Calculated properties

interstitial Se inside the layer in free-standing monolayer 2H-WSe2 by rev-vdW-DF2 (remark: the same atoms are lower as another defect; such values missed their lab check) -> (0/-1) CTL above the VBM 1.56 eV, (0/-1) CTL below the CBM 0.04 eV, ε(0/-1) − E_vac -3.76 eV
gas-phase ion-pair formation e⁻ + 1,3,5-C6H3F3 → C6H2F3⁺ (SMILES Fc1[c]c(F)cc(F)c1) + H⁻ + e⁻, parent molecule: 1,3,5-trifluorobenzene by ωB97M-V//ωB97X-D3(BJ) (remark: not checked against measurements) -> 0 K thermochemical threshold energy 13.78 eV
monoclinic HfO2, space group P21/c, doped with lanthanum (6.25% of cation sites) and containing 1.56% compensating oxygen vacancies, clamped to the polar phase's (111) plane at +1% biaxial strain, in its own lowest orientation, one quasi-random Hf30La2O63 cell by r²SCAN+rVV10 -> average Bader charge of La 2.12 e, average Bader charge of Hf 2.71 e, average Bader charge of O -1.36 e
amorphous Al2SiO5, one H2O molecule, at one cell's bottleneck, in a ring of 6 Al, 3 Si and 9 O atoms, centred 1.45 Å from the nearest atom of the undisturbed glass, closest contact H to O 1.65 Å, at the transition state by r²SCAN+rVV10 (remark: a learned potential made the glass; bonds of the glass change; for the intact gas, which may also react with the glass; one of the path's saddles is unconfirmed, so the barrier may be too low; a lower path may be missing) -> highest harmonic frequency of the guest (host atoms fixed) 3280 1/cm, 2nd highest harmonic eigenfrequency of the guest with the glass immobilised 3160 1/cm, harmonic vibrational frequency of the guest's 3rd highest mode with the glass atoms frozen 1620 1/cm, ω_harm of the guest (4th highest mode, fixed host) 950 1/cm, ω_harm of the guest (5th highest mode, fixed host) 840 1/cm, ω_harm of the guest (6th highest mode, fixed host) 630 1/cm